First-principles data

We ran r2SCAN+rVV10//rev-vdW-DF2 on dissociation of adsorbed SiH2Cl2 into SiHCl2* and H* on Si-terminated CoSi2(111) bearing 0.7 ⁱPr-DAD per nm² (1.49 nm² cell, iPr-dad: 1,4-diisopropyl-1,4-diazabutadiene) (remark: the same calculation in rev-vdW-DF2 missed its lab check on clean surfaces' barriers; the saddle is mainly another motion than the bond's breaking; the clean surface's cell may differ in width; the clean surface's value is doubtful) and found that its transition-state destabilization relative to the clean surface, both energies referenced to the gas (positive = less stable) is -0.09 eV.
We ran HISS on a missing O atom near the interface of SiO2 on a relaxed Si0.75Ge0.25(001) substrate (interface 1, depth 3.1 Å into a-SiO2, 2 silicon neighbors) (remark: one site in one model; one charge is only metastable; not converged with the cell's size; the same calculation in HSE06 missed its lab check) and found that its (+2/+1) charge transition level above the VBM of Si0.75Ge0.25 is -0.34 eV and its (+2/0) charge transition level above the VBM of Si0.75Ge0.25 is -1.34 eV.
We ran r2SCAN meta-GGA on an O atom (bonded to 3 Ga at 1.83 to 1.92 Å) in amorphous Ga-Zn mixed oxide with a molar Ga-to-Zn ratio of 1:1 (defect-free, melt-quenched sample 8) (remark: such values missed their lab check; a learned potential made the glass) and found that its electric quadrupole coupling constant C_Q of the O-17 nucleus is 5.15 MHz and its asymmetry parameter η of the electric field gradient tensor is 0.05.
We ran PBE0-D3(BJ) on r2SCAN+rVV10 geometries on one NO molecule in normal-density SiO2 continuous random network generated by bond switching (guest in the most stable position of one cell, its centre 3.14 Å from the nearest atom of the empty glass, nearest guest–host pair N–O at 3.05 Å) (remark: not checked against measurements; the glass is a bond-switching model; the search can miss sites where the gas takes an electron or reacts) and found that its incorporation energy relative to the isolated gas species (negative if bound) is -0.29 eV.
When Ti on Hf's site next to interstitial H in monoclinic HfO2 in P21/c (net spin 0 μB at charge -1 and 1 μB at charge -2, in a metastable form at charge -1) is calculated with DD-r2SCAN (remark: one charge is never the lowest (negative U); the pair isn't bound at some charges; such values missed their lab check), the PL band width W(0 K) for electron capture by the -1 state is 0.61 eV.
When C on O's site next to Ca on Zr's site in monoclinic ZrO2 in P21/c (charge -1, at a 3-fold site of O, C1 symmetry) is calculated with PBEsol at r2SCAN's lattice, the bond length r(C–O) in the defect centre is 1.418 angstrom.
We ran r2SCAN meta-GGA on hydrogen interstitial (H_i) in a-In-Sn-Zn-O with In:Sn:Zn = 4:1:1 (charge +1 (hydroxyl), O–Zn bond length 2.13 Å, O–In 2.23 and 2.27 Å, H to next O 1.96 Å) (remark: a learned potential made the glass; this method's wavenumbers just missed their lab check) and found that its calculated harmonic O-H stretch frequency is 3582 cm^-1, its d(O–H) is 0.973 angstrom and its net charge on H by Bader partitioning is 0.58 e.
We ran r2SCAN meta-GGA on a Zn atom (bonded to 4 O; 2.87 Å from the defect) at interstitial H (charge -1; as H on metal; nearest metals Zn at 1.6 Å, Zn at 1.6 Å, Zn at 2.8 Å, Zn at 2.9 Å and Zn at 3.2 Å) in amorphous Ga-Zn oxide (Ga:Zn = 1:5) (remark: not checked against measurements; a learned potential made the glass; usually not the lowest form at this charge; includes a lasting rearrangement of the glass; without the cell's charged background, about 0.2 eV higher per unit of positive charge; with the core hole its sign may differ) and found that its Zn 1s binding energy shift in the initial-state approximation, relative to the Zn mean in the pristine film is -0.06 eV and its Zn 1s binding energy shift in the initial-state approximation, relative to the same atom without the defect is -0.12 eV.
When gaseous As(OEt)3 (name: triethoxyarsine) is calculated with binary-encounter-Bethe (BEB) theory on G0W0 levels//ωB97X-D3(BJ) (remark: not checked against measurements), the total cross section for ionization by electron impact at 70 eV is 26.4 Å², the total cross section for ionization by electron impact at 100 eV is 26.0 Å², the total cross section for ionization by electron impact at 200 eV is 21.0 Å², the total cross section for ionization by electron impact at 500 eV is 12.4 Å² and the total cross section for ionization by electron impact at 1000 eV is 7.57 Å².
When the substitutional Co-Cl pair (both on Cu sites) in cubic Cu in Fm-3m, cubic (supercell with 108 lattice sites) is calculated with RPBE on rescaled r2SCAN geometries (remark: not checked against measurements; only an order of magnitude, with no vibrational entropy), the log₁₀ K_pair at 100 °C (dilute-limit equilibrium ratio of pair concentration to the product of isolated-solute concentrations, all per host atom) is 2.0 and the log₁₀ K_pair at 400 °C (dilute-limit equilibrium ratio of pair concentration to the product of isolated-solute concentrations, all per host atom) is 1.8.
We ran PBEsol on HSE06 geometries on Be on Ga's site next to S on O's site in beta-Ga2O3 in C2/m (charge 0, spin 1/2, on the Ga site with 4 O at a mean 1.84 Å and the O site with 3 Ga at a mean 1.91 Å, about Cs symmetry) (remark: this charge is never the stable one) and found that its total beryllium spin population is 0.01 electrons, its total gallium spin population is 0.01 electrons, its total oxygen spin population is 0.38 electrons and its total sulfur spin population is 0.60 electrons.
When an ordered monolayer of the phosphonic acid C11H23O3P (R-PO(OH)2 → RPO3H* + ½ H2, R = undec-10-enyl) on clean rhodium (111) surface is calculated with BEEF-vdW on rev-vdW-DF2 geometries (remark: this kind of calculation missed its lab check), the most stable coverage by energy per molecule (among 3.22, 4.02 and 4.6) is 3.22 molecules/nm².
When an interstitial Ru atom in sapphire (Al2O3) (charge +1, spin 1/2, about Ci symmetry, nucleus: O with 4 Al at 1.89 to 2.13 Å and 1 Ru at 2.08 Å, 2.08 Å from the atom with the most spin, mean of 4 alike) is calculated with DD-PBE0 on HSE06 geometries (remark: the sign means little, as η is near 1), the ¹⁷O CQ is 2.14 MHz.
When adsorbed HBr on amorphous Ta2O5 at an OH coverage of 4.7 groups per nm² (coverage 0.79 per nm², reacted: split into Br (on Ta) and H (on O), 1 Br-H bond opened) is calculated with RPBE-D3//r2SCAN+rVV10 (remark: not checked against measurements; one small patch, and a learned potential made the glass; the surface is metastable, as it has a lower form; other products may be lower), the reactive chemisorption energy, gas-phase reference (negative = exothermic) is -1.35 eV.
We ran r2SCAN+rVV10//rev-vdW-DF2 on the reaction MoO2I2* + H* → MoO2I* + HI* on Mo(321) precovered with 10.8 H per nm² (cell cross-section 1.11 nm^2) (remark: the same calculation in rev-vdW-DF2 missed its lab check on clean surfaces' barriers; the layer rearranges into a higher form than its reference, and a lower one may exist; it may split as it lands; the path's real top is probably higher; only an estimate, as no saddle converged) and found that its Ea relative to separately adsorbed reactants is 2.28 eV.
When the reaction Y* + 3 F* + CO(g) → Y vacancy + YF3(CO)(g) at a top Y atom (originally bonded to 8 F) on YF3(010) (1.66 nm^2 surface supercell) is calculated with r2SCAN+rVV10 (remark: not checked against measurements), the ΔE_rxn per atom removed (overall reaction) is 6.02 eV.
When a single Y adatom on Ir(111) is calculated with DFT (PBEsol) (remark: the same calculation in r2SCAN+rVV10 missed its lab check on barriers), the minimum activation energy for surface diffusion by hopping is 0.248 eV.
We ran r2SCAN meta-GGA on an O atom (neighbours Ga at 1.83 Å (which has 4 O), Zn at 1.88 Å (4 O), Zn at 1.92 Å (4 O); 3.75 Å from the defect) at an O vacancy (charge +2; the missing O was bonded to 1 Ga and 2 Zn; nearest metals Zn at 2.4 Å, Ga at 2.4 Å, Zn at 3.0 Å, Zn at 3.2 Å and Zn at 3.5 Å) in amorphous Ga-Zn mixed oxide with a molar Ga-to-Zn ratio of 1:2 (remark: such values missed their lab check; a learned potential made the glass) and found that its electric quadrupole coupling constant C_Q of the O-17 nucleus is 4.91 MHz and its asymmetry parameter η of the electric field gradient tensor is 0.62.
When O + W(CH3)6 → OH + W(CH2)(CH3)5 (abstraction, gas phase) is calculated with ωB97M-V//ωB97X-D3(BJ) (remark: this method missed its lab check on transition metals' reaction enthalpies; a species has a lower, rearranged form), the enthalpy of reaction at 298 K is -24.4 kJ mol⁻¹, the reaction Gibbs energy ΔrG at 100 °C and 1 bar is -41.8 kJ mol⁻¹, the reaction Gibbs energy ΔrG at 200 °C and 1 bar is -46.3 kJ mol⁻¹, the reaction Gibbs energy ΔrG at 300 °C and 1 bar is -50.8 kJ mol⁻¹ and the reaction Gibbs energy ΔrG at 400 °C and 1 bar is -55.3 kJ mol⁻¹.
When the reaction N2H4* → 2 NH2* on Ru(0001) precovered with 1.3 chd per nm² (1.59 nm² cell, chd: 1,3-cyclohexadiene) is calculated with RPBE//rev-vdW-DF2 (remark: not checked against measurements; the search may have missed a lower arrangement of the layer), the reaction energy with each species adsorbed separately is -1.66 eV.
We ran PBE0-D3(BJ)/SMD//B3LYP-D4 with 12 explicit outer waters on the aqueous equilibrium [Rh(H2O)6]³⁺ + C2H8N2 ⇌ [Rh(C2H8N2)(H2O)4]³⁺ + 2 H2O (ligand, in any protonation state: ethylenediamine) (remark: the same calculation in ωB97M-V/SMD missed its lab check; the method's mean absolute error on like measurements is 3.3 log units; a structure keeps a stray imaginary mode) and found that its binding constant expressed as log10 K at 25 °C is 28.7.
When Ga_Hf point defect close to the interface of amorphous HfO2 on amorphous InGaZnO4 (interface 2, depth 1.7 Å into a-HfO2, 6 oxygen neighbors) is calculated with HSE06 hybrid DFT (remark: one site in one model), the total spin magnetization in charge state 0 is 1 Bohr magnetons, the length of the shortest bond formed by the Ga atom, with O, charge state 0 is 1.858 angstrom, the IAO charge of the Ga atom, charge state 0 is 1.03 e and the maximum Hirshfeld spin moment on a single atom (O), charge state 0 is 0.52 Bohr magnetons.
We ran rev-vdW-DF2//r2SCAN+rVV10 on the reaction N-SiH3* + N2H4 → N-SiH2(NHNH2)* + H2 (co-reactant's ligand exchange; following N-H* + SiH3(NiPr2) → N-SiH3* + HNiPr2; the grafted Si is bonded to one NH of the surface) on β-Si3N4(0001) surface with 6.0 NH2/nm² and 6.0 NH/nm² (slab area 1.50 nm² per cell) (remark: r2SCAN+rVV10 missed its lab check on barriers; a higher saddle may lie on the way; the saddle covers only a later part of the step) and found that its barrier height ΔE‡ referenced to the adsorbed reactant state is 1.29 eV and its E(TS) − E(separated reactants) is 0.88 eV.
When one impact of a neutral 35 eV Ar atom on Si(100)-(2×1), with one Br on each dimer atom (incident along the normal, aimed at a point 0.1 Å from the highest atom, which is Br, on a line that passes 0.10 Å from Br 2.1 Å above the top and 0.70 Å from Si at the top, slab at 0 K) is calculated with r2SCAN molecular dynamics (remark: one trajectory, not a mean), the maximum depth d_max of Ar below the topmost host atom (negative above it) is -3.36 angstrom, the minimum over time of the distance from the projectile to the nearest Br atom is 1.46 angstrom, the maximum recoil energy of any Si target atom is 11.31 eV and the maximum recoil energy of any Br target atom is 22.33 eV.
We ran r2SCAN ΔSCF on an O atom (bonded to 1 Si at 1.69 Å, 1 Al at 1.84 Å and 1 Ta at 2.23 Å; bonded to the added Si; 2.1 Å into the amorphous Al2O3 from the electrode's outer plane) at Si on Al's site (2.9 Å into the amorphous Al2O3 from the electrode's outer plane) in a stack of TaN(001)–amorphous Al2O3–TaN(001) junction with O added at an areal density of 4.8 nm⁻² (remark: atoms' shifts narrowly missed their lab check; one small model of the interface; the stack has a lower, rebuilt form; the oxide's binding energies are probably too high) and found that its Fermi-level-referenced O 1s binding energy (calibrated with one measured line) is 532.60 eV.
When the Ga primary knock-on atom (PKA) in ordered In0.5Ga0.5As (CuAu-type ordered zincblende, As_4 first-neighbour shell, 144 atoms, T = 0 K, direction [-0.61 -1 0.69] at 12° to the closest bond, passing 0.5 Å from the As atom 2.4 Å ahead, one MD run with a 15.7 eV recoil) is calculated with RPBE on r2SCAN geometries (remark: not checked against measurements), the max. PE over trajectory frames (perfect lattice taken as zero) is 11.77 eV.
When an O atom (bonded to 3 In; 3.05 Å from the defect) at an O vacancy holding one H (charge -1; as H on metal; the missing O was bonded to 3 In and 1 Ga; nearest metals In at 1.8 Å, Ga at 1.9 Å, In at 2.4 Å, In at 2.8 Å and In at 3.4 Å) in amorphous In-Ga-Zn oxide (In:Ga:Zn = 10:1:1) is calculated with HSE06 on r2SCAN geometries (remark: such values missed their lab check; a learned potential made the glass; it may ionize in a larger cell; metals trap two of the electrons, and in HSE06 such forms are almost never as stable as charge +1), the electric quadrupole coupling constant C_Q of the O-17 nucleus is 4.63 MHz.
We ran ωB97M-V//ωB97X-D3(BJ) on gaseous SeMe(tBu) (name: (tert-butyl)(methyl)selenium) and found that its vertical ionization energy is 8.01 eV.
We ran HSE06 ΔSCF on r2SCAN geometries on a vacant Al site neighboring Si substituting for Al in zinc-blende AlAs in F-43m, cubic (charge -2, atom: Si with 4 As at 2.33 to 2.42 Å, part of the defect) (remark: such values missed their lab check; one k-point can split like atoms by about 0.3 eV; the frozen core may make Si's shifts 10 to 20% too large) and found that its Si 2p binding energy minus that of silicon substituting for aluminum in charge state +1 is -1.10 eV.
When the reaction Pt(CH3)3(Cp)* → Pt(cyclo[CCHCHCHCH])(CH3)3* + H* on Si-terminated PtSi(011) (axes b < a < c) precovered with 3.8 CH3 per nm² (1.58 nm² cell) is calculated with harmonic transition-state theory on r2SCAN+rVV10//rev-vdW-DF2 (remark: the same calculation in rev-vdW-DF2 missed its lab check on clean surfaces' barriers; may be too fast, as any rise to the separated fragments isn't counted), the log10 of the forward rate constant in s⁻¹ at 200 °C is 2.5, the log10 of the forward rate constant in s⁻¹ at 300 °C is 4.5, the log10 of the forward rate constant in s⁻¹ at 400 °C is 6.0 and the log10 of the probability of reaction per impinging gas molecule at 300 °C, provided the layer does not block it is 0.0.
When vacancy-mediated Al diffusion in hexagonal hafnium boride (HfB2) in P6/mmm, hexagonal (substitutional on the Hf site, paired with V_Hf) is calculated with r2SCAN meta-GGA (remark: not checked against measurements; may not be converged with the cell's size), the Eb(solute–vacancy), with Eb > 0 for attraction is -0.02 eV.
When the aqueous equilibrium [Pd(C2O4)(H2O)2] + C2O4²⁻ ⇌ [Pd(C2O4)2]²⁻ + 2 H2O (ligand, in any protonation state: oxalate) is calculated with PBE0-D3(BJ)/SMD//B3LYP-D4 with 12 explicit outer waters (remark: the same calculation in ωB97M-V/SMD missed its lab check; the method's mean absolute error on like measurements is 3.3 log units), the binding constant expressed as log10 K at 25 °C is 4.9.